Computed values

Tl$_{4}$Y$_{3}$PuTe$_{8}$ (No. 166) / r²SCAN+rVV10 / d$_{NN}$(Y–Te): 3.09 Å / d$_{NN}$(Pu–Te): 3.13 Å / d$_{NN}$(Tl–Te): 3.41 Å
Ba$_{6}$Sb$_{2}$PCl$_{3}$ (No. 12) / r²SCAN+rVV10 / P 3p orbital occupancy per atom: 5.0 / phosphorus 3p band centre (filled states only, valence band top at zero): -0.72 eV / Cl 3p orbital occupancy per atom: 5.8 / chlorine 3p band centre (filled states only, valence band top at zero): -4.78 eV